First-principles data

Task: estimate the PBEsol result for a sheet of 1T-hafnium disulfide (2 layers thick).
Answer: ionisation energy 6.31 eV

Q: What does PBEsol give for the InSc₃YN₅ (110) surface (I4mm) (4.6 Å slab)?
A: The ionisation energy is 3.30 eV.

Q: What does PBE+D3(BJ) give for a sheet of W₂SSe₃ (Pmn2₁) (2 layers thick) (remark: doubtful)?
A: The ionisation energy is 5.26 eV.

Q: What does PBE give for a neutral Ge vacancy defect in a sheet of germanium diselenide (GeSe₂) (supercell of 36 atoms)?
A: The ionisation energy is 5.14 eV.

Task: estimate the PBEsol result for the B1 magnesium oxide (110) surface (4.5 Å slab).
Answer: ionisation energy 4.56 eV
Experiment gives MgO (Fm-3m) an ionisation energy of 9.1 eV (UPS).

Q: What does B3LYP give for a sheet of BiSbN2F2 (C2/c) (1 layer)?
A: The ionisation energy is 7.31 eV.

Q: What does LDA give for a sheet of Tl₂ClI (Amm2) (3 layers thick) (remark: doubtful)?
A: The ionisation energy is 5.06 eV.

Task: estimate the optB86b-vdW result for the (10-10) surface of wurtzite AlN (P63mc) (16.3 Å film).
Answer: ionisation energy 5.78 eV
Experiment gives AlN (P63mc) an ionisation energy of 9.5 eV (air-exposed epitaxial film, unchanged after sputter and anneal, synchrotron ARUPS).

Task: estimate the HSE06 result for a sheet of Sb₂SeTe₂ (R3m) (1 layer thick) (remark: doubtful).
Answer: ionisation energy 5.19 eV

Task: estimate the r2SCAN result for the Al₂GaP₂As (010) surface (Imm2) (17.8 Å slab).
Answer: ionisation energy 5.56 eV

Task: estimate the PBE+D3(BJ) result for the (0001) surface of Li3Bi (P63/mmc) (8.5 Å film).
Answer: ionisation energy 2.91 eV
In the lab, Li3Bi (Fm-3m) shows an ionisation energy of 3.6 eV (photoemissive threshold).

Q: What does HSE06@PBE give for a sheet of CdI2-type hafnium diselenide (2 layers thick)?
A: The ionisation energy is 5.88 eV.

Q: What does HSE03 give for the SnTiO₄ (100) surface (I4̄m2) (3.8 Å slab)?
A: The ionisation energy is 8.63 eV.

Task: estimate the r2SCAN result for the Zn₄CdS₅ (112̄0) surface (R3m) (3.8 Å slab).
Answer: ionisation energy 6.29 eV

Task: estimate the r2SCAN+D4 result for the rhombohedral perovskite lanthanum aluminate (112̄0) surface (8.0 Å slab).
Answer: ionisation energy 6.38 eV

Task: estimate the revTPSS result for the Ga₃In₂As₄Sb (010) surface (Cm) (6.3 Å slab).
Answer: ionisation energy 4.91 eV